First-principles data

Compound, Symmetry, System, Theory, Result
SnCu₂Se₂S, Cc, (110) slab, DFT-r2SCAN, specific surface energy 0.38 J m-2
SrCuO₄, P1̄, -, r2SCAN+U+rVV10, theoretical E_g 1.14 eV